Calculated properties

Ag substituting for Sc at the Σ5 (210)[001] symmetric tilt grain boundary in L12 Al3Sc, boundary loaded with 2.68 solute atoms per nm²
functional: r²SCAN + Landauer transport
remark: this method missed its lab check on pure metals' clean boundaries; may not be converged
specific resistance added to the clean boundary's: 0.8 fΩ m²
specific resistance: 2.33 fΩ m²
mean electron reflection probability: 57.3 %
Landauer conductance per area: 0.2457 ×10¹⁵ S/m²

O at the (20-21)[1-210] symmetric tilt grain boundary in hcp Ru, interstitial, 4.18 solute atoms/nm²
functional: PBEsol + Landauer transport
remark: the same calculation in r2SCAN missed its lab check on pure metals' clean boundaries; may not be converged
specific resistance added to the clean boundary's: 0.13 fΩ m²
specific resistance: 0.602 fΩ m²
mean electron reflection probability: 47.3 %
Landauer conductance per area: 0.7860 ×10¹⁵ S/m²

Ag substituting for Ni at the Σ5 (310)[001] symmetric tilt grain boundary in CsCl-type NiAl, 1.29 solute atoms per nm²
functional: PBEsol + Landauer transport
remark: the same calculation in r2SCAN missed its lab check on pure metals' clean boundaries; may not be converged
specific resistance added to the clean boundary's: 0.037 fΩ m²
specific resistance: 0.593 fΩ m²
mean electron reflection probability: 37.4 %
Landauer conductance per area: 0.6302 ×10¹⁵ S/m²

Mo substituting for Al at the Σ3 (112)[1-10] symmetric tilt grain boundary in CsCl-type RuAl, 2.29 solute atoms per nm²
functional: PBEsol + Landauer transport
remark: the same calculation in r2SCAN missed its lab check on pure metals' clean boundaries; may not be converged
specific resistance added to the clean boundary's: 0.168 fΩ m²
specific resistance: 0.790 fΩ m²
mean electron reflection probability: 51.9 %
Landauer conductance per area: 0.6573 ×10¹⁵ S/m²

C interstitial at the asymmetric Σ33 (-2 -13 5)/(-3 -3 2) grain boundary in bcc Mo (misorientation angle 33.6°), site ranked 64 of 76 by stability with a machine-learned interatomic potential (1 = most stable), 0.72 solute atoms/nm²
functional: LAK + Landauer transport
remark: the same calculation in r2SCAN missed its lab check on pure metals' clean boundaries
specific resistance added to the clean boundary's: 0.086 fΩ m²
specific resistance: 0.973 fΩ m²
mean electron reflection probability (incident from the (-2 -13 5) grain): 53.5 %
mean electron reflection probability (incident from the (-3 -3 2) grain): 53.0 %
Landauer conductance per area: 0.5478 ×10¹⁵ S/m²

Ni at the Σ7(321)[-111] symmetric tilt GB in bcc W, replacing W, 5.32 solute atoms per nm²
functional: r²SCAN + Landauer transport
remark: this method missed its lab check on pure metals' clean boundaries; the solute changed the boundary's structure; may not be converged
specific resistance added to the clean boundary's: 0.4 fΩ m²
specific resistance: 1.58 fΩ m²
mean electron reflection probability: 56.7 %
Landauer conductance per area: 0.3596 ×10¹⁵ S/m²

Mg substituting for Si at the Σ11 (113)[1-10] symmetric tilt grain boundary in fluorite CoSi2, 1.07 solute atoms per nm²
functional: r²SCAN + Landauer transport
remark: this method missed its lab check on pure metals' clean boundaries; may not be converged
specific resistance added to the clean boundary's: -0.35 fΩ m²
specific resistance: 1.63 fΩ m²
mean electron reflection probability: 56.7 %
Landauer conductance per area: 0.3473 ×10¹⁵ S/m²

C11b MoSi2 (112)[1-10] symmetric tilt GB with S on Si sites, boundary loaded with 2.44 solute atoms per nm²
functional: PBEsol + Landauer transport
remark: the same calculation in r2SCAN missed its lab check on pure metals' clean boundaries; the functionals differ widely on the added resistance; may not be converged; sensitive to the cell, as the crystal has few channels
specific resistance added to the clean boundary's: -1.3 fΩ m²
specific resistance: 12.4 fΩ m²
mean electron reflection probability: 64.2 %
Landauer conductance per area: 0.05167 ×10¹⁵ S/m²

fcc Ir Σ3(111)[1-10] symmetric tilt GB (coherent twin) with P solute, replacing Ir, 1.3 solute atoms per nm²
functional: PBEsol + SOC + Landauer transport
remark: the same calculation in r2SCAN missed its lab check on pure metals' clean boundaries; may not be converged
specific resistance added to the clean boundary's: 0.117 fΩ m²
specific resistance: 0.255 fΩ m²
mean electron reflection probability: 31.6 %
Landauer conductance per area: 1.241 ×10¹⁵ S/m²

Sn substituting for Si at the (011) twin boundary in C54 TiSi2, 3.53 solute atoms per nm², with a the shortest axis and c the longest
functional: r²SCAN + Landauer transport
remark: this method missed its lab check on pure metals' clean boundaries; may not be converged
specific resistance added to the clean boundary's: 0.171 fΩ m²
specific resistance: 0.998 fΩ m²
mean electron reflection probability: 37.9 %
Landauer conductance per area: 0.3798 ×10¹⁵ S/m²

nickel at a Σ5 coincidence-site-lattice symmetric tilt boundary in fcc Cu, (210) plane and [001] tilt axis, replacing Cu, 3.5 solute atoms per nm²
functional: PBEsol + Landauer transport
remark: the same calculation in r2SCAN missed its lab check on pure metals' clean boundaries; the solute hardly binds there; the solute's site lies off the boundary plane
specific resistance added to the clean boundary's: 0.049 fΩ m²
specific resistance: 0.189 fΩ m²
mean electron reflection probability: 18.0 %
Landauer conductance per area: 0.9509 ×10¹⁵ S/m²

B segregated to the Σ11 (113)[1-10] symmetric tilt GB in face-centred cubic Rh, interstitial, 1.19 solute atoms/nm²
functional: r²SCAN + Landauer transport
remark: this method missed its lab check on pure metals' clean boundaries; may not be converged
specific resistance added to the clean boundary's: 0.011 fΩ m²
specific resistance: 0.205 fΩ m²
mean electron reflection probability: 32.7 %
Landauer conductance per area: 1.590 ×10¹⁵ S/m²

Zn on the Ni site at the (110) twin boundary in MnP-type NiSi, boundary loaded with 2.94 solute atoms per nm²
functional: LAK + Landauer transport
remark: the same calculation in r2SCAN missed its lab check on pure metals' clean boundaries; the solute changed the boundary's structure; may not be converged
specific resistance added to the clean boundary's: 0 fΩ m²
specific resistance: 1.19 fΩ m²
mean electron reflection probability: 41.6 %
Landauer conductance per area: 0.3499 ×10¹⁵ S/m²

H segregated to the Σ11 (113)[1-10] symmetric tilt GB in face-centred cubic Al, interstitial, 2.52 solute atoms/nm²
functional: LAK + Landauer transport
remark: the same calculation in r2SCAN missed its lab check on pure metals' clean boundaries; may not be converged
specific resistance added to the clean boundary's: 0.033 fΩ m²
specific resistance: 0.393 fΩ m²
mean electron reflection probability: 35.7 %
Landauer conductance per area: 0.9083 ×10¹⁵ S/m²